First-principles data

revPBE predicts that spinel LiTi2O4 [Fd-3m] has a spin magnetic moment μ<sub>S</sub> on the titanium atom of 0.00 μB.